Calculated properties

According to r2SCAN+rVV10, the etch step (*O)Si(OH)3 + H2O(g) → *OH + Si(OH)4(g) (H2O breaking the last Si-O back bond; once the site has reacted with 2 H2O) on amorphous SiO₂ surface bearing 1.4 free OH groups per square nanometer (initial d(Si-O) = 1.61, 1.63, 1.63, 1.63 Å at the reacting Si, 1.63 Å bond broken, cell area 1.45 nm²) (remark: one patch of a glass that a learned potential made; one site of one small amorphous model; the reference surface relaxed to a lower form; the surface is metastable, as it has a lower form) has a product O-H bond length (new bond) of 0.96 Å.
At the optB88-vdW on rev-vdW-DF2 geometries level, an ordered monolayer of the thiol C6H5F9S (R-SH → RS* + H*, R = 1H,1H,2H,2H-perfluorohexyl, H* on a surface anion) on bare SnO₂(110) in the rutile structure (surface density 3.11 molecules per nm², 2 in each cell) (remark: not checked against measurements; sensitive to the slab's thickness) shows a ΔE_rxn per molecule (vs uncoated surface + gas, negative if favourable) of -2.53 eV.
According to r2SCAN, a Zn atom (bonded to 4 O; to 5 O without the defect; 2.64 Å from the defect) at interstitial H (charge -1; as a hydroxyl; nearest metals Zn at 2.5 Å, Ga at 2.5 Å, Zn at 2.6 Å, Zn at 2.7 Å and Zn at 3.0 Å) in a-GaZnO (Ga:Zn = 1:2) (remark: not checked against measurements; a learned potential made the glass; metals trap two of the electrons, and in HSE06 such forms are almost never as stable as charge +1; includes a lasting rearrangement of the glass; without the cell's charged background, about 0.2 eV higher per unit of positive charge; with the core hole its sign may differ) has a Zn 1s binding energy shift without final-state effects, relative to the Zn average in the defect-free film of 0.17 eV and a Zn 1s binding energy shift in the initial-state approximation, relative to the same atom without the defect of 0.33 eV.
According to HSE06, the Ca_Ga-In_Ga associate in beta-Ga₂O₃ (charge 0, spin 1/2, on the Ga site with 6 O at a mean 2.00 Å and the Ga site with 6 O at a mean 2.00 Å, about C1 symmetry, nucleus: Ga with 6 O at 1.93 to 2.06 Å, 2.06 Å from the atom with the most spin) (remark: the isotropic part lacks core polarization) has a ⁶⁹Ga isotropic hyperfine coupling of -44.6 MHz and a ⁶⁹Ga anisotropic hyperfine parameter b (A∥ = a + 2b) of -0.51 MHz.
At the r2SCAN level, a Cl_C center in 3C-SiC in F4̄3m (q = +2, spin S = 1/2) shows a Cl displacement from the ideal lattice site of 0.00 Å.
According to ωB97M-V//r2SCAN+rVV10, the etch step (*N)2(*NH)SiF + HF(g) → (*N)(*NH)SiF2 + *NH (HF breaking the Si-N back bond (to *N)) on β-Si₃N₄(0001) with a NH₂ coverage of 6.0 nm⁻² and a NH coverage of 6.0 nm⁻² (simulation cell with a 1.50 nm² cross-section parallel to the surface) (remark: r2SCAN+rVV10 missed its lab check on barriers) has a forward activation barrier starting from the adsorbed reactant of 1.26 eV, a transition-state energy relative to the separated reactants of 0.60 eV and a reverse activation energy of 0.51 eV.
At the ωB97M-V/C-PCM//B3LYP-D4 level, the aqueous cleavage of the Ga-P bond of Ga(OH)2(H2O)-PH2 (a cluster model of GaP) by HF (1 further explicit water, etchant at 1 mol/L, a path on which the metal first binds the new group) (remark: this method missed its lab check; includes the metal's uptake of water; the metal may hold too few waters) shows a Gibbs energy of the 2nd intermediate with respect to the infinitely separated reactants at 25 °C (bond retained, new group other than water coordinated to the metal) of -22.1 kJ/mol and a Gibbs energy ΔG of the post-reactive complex relative to the reactants at infinite separation (25 °C) of -22.5 kJ/mol.
According to r2SCAN+rVV10, a C atom (in C10H31N5Ta; bonded to 3 H and N; one of 10 alike) of reacted Ta(NMe2)5 (turned into C10H31N5Ta (with H from the slab, on O)) on hydroxylated anatase TiO₂(001) slab with 4.7 terminally bound OH per nm² of surface (coverage = 0.78/nm2) (remark: the real surface's full reconstruction is left out; other products may be lower) has a bond distance R(C–H) of 1.09 Å, a bond distance R(C–N) of 1.48 Å and a height above the topmost non-hydrogen atom of the adsorbate-free surface of 2.4 Å.
At the binary-encounter-Bethe (BEB) theory on G0W0 levels//ωB97X-D3(BJ) level, gaseous Al(acac)2 (name: bis(acetylacetonato)aluminium) (remark: not checked against measurements) shows a total electron-impact ionization cross section at 8 eV of 0.728 Å², a total electron-impact ionization cross section at 10 eV of 1.39 Å², a total electron-impact ionization cross section at 12 eV of 2.54 Å², a total electron-impact ionization cross section at 15 eV of 5.54 Å², a total electron-impact ionization cross section at 20 eV of 12.6 Å² and a total electron-impact ionization cross section at 30 eV of 23.4 Å².
At the PBEsol on HSE06 geometries level, an O vacancy (charge 0; 0.6 Å into the amorphous SiO2 from the interface; nearest its centre are Si at 1.3 Å, Si at 1.5 Å and O at 2.3 Å) in a stack of SiO2 on 4H-SiC(11-20) (remark: atoms' shifts narrowly missed their lab check; one small model of the interface) shows an initial-state Si 2p XPS shift produced by the defect at a single atomic site 3.4 Å from its center of -0.11 eV, an initial-state O 1s XPS shift produced by the defect at a single atomic site 3.5 Å from its center of 0.02 eV, a defect-induced Si 2p XPS binding energy shift in the initial-state approximation for the one atom of the lower-valued of 2 types located 3.6 Å from the center of the defect of 0.00 eV and a defect-induced initial-state Si 2p binding-energy shift for one atom 3.6 Å from the defect center (higher-valued of 2 site types at that distance) of 0.12 eV.
According to r2SCAN, a Zn atom (with a share of the trapped electrons; neighbours O at 1.93, 1.97 and 2.16 Å; nearest metal Zn at 2.38 Å; 1.95 Å from the defect) at an O vacancy (charge 0; the missing O was bonded to 5 Zn; nearest metals Zn at 1.9 Å, Zn at 2.0 Å, Zn at 2.1 Å, Zn at 2.4 Å and Zn at 2.6 Å) in amorphous Ga-Zn oxide (Ga:Zn = 1:5) (remark: not checked against measurements; a learned potential made the glass; with the core hole its sign may differ) has a Zn 1s binding energy shift without final-state effects, relative to the Zn average in the defect-free film of 0.90 eV and a Zn 1s binding energy shift in the initial-state approximation, relative to the same atom without the defect of 0.49 eV.
At the r2SCAN+rVV10 level, restructured C54 TiSi₂(001) with 11.5 I nm⁻² adsorbed on the initially bare surface (simulation cell with a 1.57 nm² cross-section parallel to the surface) (remark: a rebuilt layer, which a real surface needn't reach) shows a mean Bader charge on the unmodified surface, lifted Si bonded to 3 added I of -0.46 e and a ⟨q_Bader⟩ after modification, lifted surface Si bonded to 3 added I of 1.19 e.
According to PBEsol on HSE06 geometries, Ca on Zr's site next to Cl on O's site in monoclinic ZrO2 in P21/c (charge -2, spin 1/2, on the O site with 3 Zr at a mean 2.09 Å, about C1 symmetry, nucleus: Zr with 7 O at 2.06 to 2.29 Å, 5.56 Å from the atom with the most spin) (remark: hardly checked against measurements for such a metal; the orbital term is left out, and may be large; the isotropic part lacks core polarization) has an anisotropic component (A∥ − A_iso)/2 of the ⁹¹Zr hyperfine tensor of 0.48 MHz.
At the HSE06 level, the Mg_C-Hᵢ associate in diamond (C) (charge 0, spin 1/2, about Cs symmetry, nucleus: C with 3 C at 1.46 to 1.53 Å and 1 Mg at 1.80 Å, with the most spin, mean of 2 alike) shows a smallest-magnitude principal component of the carbon-13 HFC tensor of 7.16 MHz, a principal ¹³C hyperfine coupling constant of intermediate magnitude of 7.51 MHz, a ¹³C hyperfine tensor eigenvalue with the largest absolute value of 125 MHz and a core-polarization correction to the ¹³C Fermi-contact hyperfine coupling of -46.3 MHz.
At the HSE06 on r2SCAN geometries level, a Ga atom (neighbours O at 1.83, 1.89, 1.90 and 1.91 Å; H at 1.74 Å; nearest metal In at 2.90 Å; 1.74 Å from the defect) at interstitial H (charge -1; as H on metal; nearest metals Ga at 1.7 Å, In at 1.9 Å, In at 2.4 Å, Ga at 2.9 Å and Ga at 3.4 Å) in a-InGaO (In:Ga = 1:2) (remark: such values missed their lab check; a learned potential made the glass; usually not the lowest form at this charge) shows a C_Q(⁷¹Ga) of 19.0 MHz and an asymmetry ηQ of the quadrupole coupling tensor of 0.18.
At the HSE06 level, Sc on Hf's site next to Ta on Hf's site in HfZrO4 in Pc (polar orthorhombic phase, Hf and Zr in alternate (001) planes, charge -1, spin 1/2, about C1 symmetry, nucleus: O with 1 Ta at 2.05 Å, 2 Zr at 2.10 to 2.20 Å and 1 Sc at 2.39 Å, 2.05 Å from the atom with the most spin) shows a Fermi contact hyperfine coupling a_iso of ¹⁷O of 2.74 MHz, an anisotropic part b of the ¹⁷O hyperfine interaction (A∥ = a_iso + 2b) of -2.60 MHz, a nuclear quadrupole coupling constant of ¹⁷O of -1.32 MHz, an asymmetry of the EFG tensor of 0.82 and a N↑ − N↓ in the atom's Voronoi cell of 0.024 electrons.
At the HSE06 level, a Ga atom (bonded to 4 As at 2.46 Å; 2.1 Å into the GaAs from the interface) in a stack of AlAs grown pseudomorphically on GaAs(001) (remark: one small model of the interface) shows an IAO atomic charge of gallium in the electronic ground state of 0.09 e.
At the rev-vdW-DF2//r2SCAN+rVV10 level, the reaction O-H* + (O)2InMe* → (O)3In* + CH4 (later ligand exchange; following O-H* + InMe3 → O-InMe2* + CH4 and then O-H* + O-InMe2* → (O)2InMe* + CH4; the grafted In is bonded to three O of the surface) on hydroxylated bixbyite In2O3(111), with 3.4 bridging OH per nm² (1.78 nm² cell) (remark: not checked against measurements; charge probably enters the slab's conduction band, so it's sensitive to the k-mesh and method; may be largely strain) shows an energy needed to release the adsorbed product into the gas phase of 0.19 eV.
According to PBEsol, the polar Pca2₁ phase of HfO₂ with 6.25 cat.% Sr and 12.5 cat.% Ta (stress-free, single Hf₂₆Ta₄Sr₂O₆₄ special quasirandom structure, lowest-barrier path found without constraints for polarization reversal in 32 formula units) (remark: not checked against measurements; the saddle is unconfirmed) has a polarization switching barrier of 35.0 meV per formula unit.
According to r2SCAN+rVV10, a loss peak (mostly the O-H stretch of hydrogen-bonded OH bonded to Ga and In) in the infrared difference spectrum (after less before, reacting groups only, field normal to the surface, 20 cm-1 line width) of the step O-SiH3* + H2O → O-SiH2(OH)* + H2 (earlier: SiH3(NiPr2) binds at O-H and loses NiPr2 as HNiPr2) on a-InGaZnO₄ with 6.9 surface OH sites per nm² (cell covering 1.2 square nanometres) (remark: not checked against measurements; one small patch, and a learned potential made the glass; the product may have lower forms) has an IR intensity loss per cell (equivalent single line of the same peak height) of 10 km/mol.
At the CCSD(T)//ωB97X-D3(BJ) level, fragmentation of the vapor-phase tetrahydrofuran complex AlF₃(C4H8O) on electron capture into F⁻ and AlF₂(C4H8O) (thf: tetrahydrofuran) (remark: not checked against measurements) shows a 0 K thermochemical threshold energy of 3.88 eV.
According to transition-state theory with Eckart tunneling on PW6B95-D3(BJ)//ωB97X-D3(BJ), the gas-phase protolysis VCl4 + (CH3)2NNH2 → V(CH3N(CH3)NH)Cl3 + HCl (remark: the same calculation in ωB97M-V missed its lab check on rates; overstated, as the saddle lies below the reactants) has a log10 k_HPL at 100 °C (k in cm³/molecule/s) of -12.8, a log10 k_HPL at 200 °C (k in cm³/molecule/s) of -13.2, a log10 k_HPL at 300 °C (k in cm³/molecule/s) of -13.5 and a log10 k_HPL at 400 °C (k in cm³/molecule/s) of -13.6.
At the HSE06 on r2SCAN geometries level, an In atom (bonded to 6 O; 3.94 Å from the defect) at interstitial H (charge -1; as a hydroxyl; nearest metals Zn at 2.5 Å, Zn at 2.6 Å, Zn at 2.6 Å, Ga at 2.7 Å and In at 2.7 Å) in amorphous multicomponent oxide with In, Ga and Zn cations in a mole ratio of 2:1:3 (remark: such values missed their lab check, which had only other elements; a learned potential made the glass; it may ionize in a larger cell; metals trap two of the electrons, and in HSE06 such forms are almost never as stable as charge +1) shows a ¹¹⁵In NMR quadrupolar coupling parameter C_Q of -228 MHz.
According to r2SCAN ΔSCF, a Ti atom (bonded to 4 N at 2.02 to 2.11 Å and 1 O at 2.11 Å; 3.0 Å from the defect's centre; in the electrode's outer plane that the polarization points towards) at a Ti vacancy (in the electrode's outer plane that the polarization points towards) in a stack of orthorhombic-phase Hf₀.₅Zr₀.₅O₂ with TiN(111) top and bottom electrodes (remark: atoms' shifts narrowly missed their lab check; one small model of the interface; atoms move off their sites; the stack's own moments are left out) has a change in the same atom's Ti 2p binding energy on introducing the defect of -0.07 eV.
At the RPBE//rev-vdW-DF2 level, the reaction Rh(acac)(cod)* → Rh(acac)* + cod* on Rh(111) precovered with 4.5 C2H5 per nm² (1.57 nm² cell, acac: acetylacetonate, cod: 1,5-cyclooctadiene) shows a transition-state energy relative to the gas-phase reactant of 4.74 eV.
According to r2SCAN+rVV10, the reaction Se-Se + H2O → Se-OH + H-Se of one molecule with one Se-Se bond in a-As₂Se₃ (typical single bond, r = 2.37 Å, attacked Se (1 Se, 1 As), leaving Se (1 Se, 1 As, 101° to the bond)) (remark: a learned potential made the glass) has a ZPE correction to the energy of the reactant complex (relative to the isolated molecule and pristine glass) of 0.07 eV, a ΔZPE‡ relative to the separated gas molecule and glass host of -0.06 eV and a ZPE correction to the reaction energy (from the gas-phase molecule and pristine glass) of -0.01 eV.
At the HSE06-D3(BJ)//r2SCAN+rVV10 level, the etch step (*Si)2(*SiH)SiF + HF(g) + H2O(g) → (*Si)(*SiH)SiF2 + *SiH + H2O(g) (HF breaking the Si-Si back bond, with H2O as the proton's relay; doped with P; P in place of a subsurface Si, two bonds from the site) on (2×1)-reconstructed Si(100) surface with each dimer atom capped by a single H (computational cell spanning 1.18 nm² in the surface plane) (remark: its k-points omit Γ, so the gap may be too wide) shows a theoretical band gap of the thin slab at the transition state, including surface states of 1.08 eV.
According to r2SCAN-D4/SMD//B3LYP-D4, the aqueous cleavage of the Ge-Si bond of GeH2(OH)-SiH3 (a cluster model of SiGe) by NH2O⁻ (3 further explicit waters, etchant at 1 mol/L, associative path) (remark: this method missed its lab check; ωB97M-V's barriers for Ge and SiGe are far above those from measured etch rates) has a Gibbs free energy of activation ΔG‡ at 25 °C for the greatest climb from the reactants or any previously reached minimum of 85.4 kJ/mol and a log10 k (Eyring, per bond, k in s⁻¹, 25 °C, 1 M etchant) of -2.2.
According to r2SCAN ΔSCF, C on B's site next to interstitial H in BN in F-43m (charge -2, atom: N with 1 C at 1.47 Å and 3 B at 1.51 to 1.62 Å, 1.5 Å from the defect) (remark: such values missed their lab check) has a N 1s XPS chemical shift relative to the defect-free host of -0.69 eV, an initial-state N 1s binding-energy shift with respect to the pristine crystal of -0.60 eV and a screening contribution to the N 1s binding-energy shift with respect to the pristine crystal of -0.09 eV.
At the HSE06 on r2SCAN geometries level, an O atom (bonded to 1 In and 2 Ga; 2.87 Å from the defect) at an O vacancy (charge 0; the missing O was bonded to 3 Ga; nearest metals Ga at 1.4 Å, Ga at 1.7 Å, Ga at 2.8 Å, Ga at 3.1 Å and Ga at 3.3 Å) in a-InGaO (In:Ga = 1:5) (remark: such values missed their lab check; a learned potential made the glass; includes a lasting rearrangement of the glass) shows a NQCC C_Q for ¹⁷O of 6.42 MHz.
According to r2SCAN, a Bᵢ center in hexagonal Ti₂AlN (titanium aluminum nitride) in P6₃/mmc (lowest-energy site, B coordinated by 3 Al and 6 Ti) has a lowest of the three local vibrational mode energies of B (host atoms fixed) of 22 meV, a B vibrational energy ħω (middle of three modes, frozen host lattice) of 71 meV and a highest vibrational mode energy ħω of B (host atoms fixed) of 71 meV.
According to PBE0-D3(BJ) on r2SCAN+rVV10 geometries, the reaction Si-CH3 + CH3OH → Si-OCH3 + CH4 of one molecule with one Si-CH3 bond in porous organosilicate glass (SiCOH) with two methyl groups to three Si (modelled as Si27C18O45H54) (at one 1.83 Å bond picked as typical, with the attacked Si bonded to 3 O and 1 C, and the leaving C to 3 H and 1 Si at angles of 110°, 110° and 112° to the bond) (remark: barely checked against measurements; the glass is a bond-switching model; probably about 0.2 eV too low, to judge by coupled cluster on molecules) has a TS energy (relative to the isolated molecule and bare glass) of 1.73 eV and a barrier to reaction from the molecule's energetically most favourable state beside the bond of 2.20 eV.